DFT results

formula  method  valence offset (film less substrate) [eV]  conduction offset (film less substrate) [eV]
KAuO2(010) (Pmmm)/InGaAs2(001) (P-4m2) [zincblende (100)]  r2SCAN+rVV10 with HSE06 band edges  -2.38  -0.04